DFT results

According to r2SCAN, CdCu2SeSnTe3 in Cm, No. 8 (-2% uniaxial strain along [100]) has a strain energy of 2.199 meV atom⁻¹ and an axial stress under uniaxial loading (tensile positive) of -1.202 GPa.

At the HSE06 level, intermetallic Ni5Al3 in P3m1, No. 156 (spins ferromagnetic) shows a N(E) within ~0.4 eV of E_F of 0.354 states/eV per atom, a spin polarization near the Fermi level of -20.81 % and a maximum local spin moment of 1.069 μB.

According to r2SCAN, Br2Cl2CrRb2 in I4/mmm, No. 139 (spins ferromagnetic) has a net spin moment of 0.6 μ_B/atom.

According to PBEsol, intermetallic Sr2InAg4Ga3 in P-4m2, No. 115 has a ΔH_f of -0.3 eV per atom.

At the MS-B86bl level, lanthanum bismuth arsenide (La5Bi4As) in Immm, No. 71 shows a calculated E_gap of 0.0 eV.

According to r2SCAN+D3(BJ), C6H5N3OS in P21 has a lowest zone-center optical phonon frequency (negative if imaginary) of 39.63 cm-1.

According to HSE12, lithium silver germanide (LiAgGe2) in P-6m2, No. 187 has a volume per atom of 35 Å³ per atom.

At the r2SCAN+D3(BJ) level, C18H10Cl2O2Se2 in P-1, No. 2 shows a unit-cell parameter a of 3.878 Å, a b of 8.812 Å, a c-axis lattice parameter of 11.29 Å, a density of 2.106 g/cc, a mean distance to the closest neighbouring atom of 1.274 Å and a shortest Cl–neighbor distance in the first coordination shell of 1.738 Å.

At the LAK level, niobium monoxide in P4/nmm, No. 129 shows a N(E) within ~0.2 eV of E_F of 0.736 states/eV per atom and an average Fermi velocity of 3.115 10⁵ m/s.

According to LDA, C12H16HgN2S8 in C2/m, No. 12 (remark: doubtful) has a direction-averaged hole mass m_h (harmonic mean) of 2.414 m₀.

According to PET-OMat-S (machine-learned potential), intermetallic VMo2 in P21/m, No. 11 has a ΔH_f of -0.1 eV per atom.

According to WC, Mg2Al6N in Fm-3m (on the lattice of Mg2Sc6N) has a N(E) within ~0.2 eV of E_F of 0.425 states/eV per atom.

At the PBEsol level, tin germanide (SnGe3) in P3m1, No. 156 shows a volume per atom of 26 Å³ per atom.

At the PBEsol level, AlNi in C2/m (+3% biaxial strain in the (001) plane) shows a N(E) within ~0.2 eV of E_F of 0.458 states/eV per atom, a strain energy of 20.34 meV atom⁻¹ and an average in-plane stress (tensile positive) of 8.255 GPa.

At the rev-vdW-DF2+SOC level, copper nickel antimonide (CuNi5Sb2) in I4/mmm, No. 139 shows a N(E) within ~0.2 eV of E_F of 0.909 states/eV per atom.

According to PBEsol, intermetallic Hf2V3Co in R-3m, No. 166 (at 15 GPa) has a N(E) within ~0.2 eV of E_F of 0.859 states/eV per atom.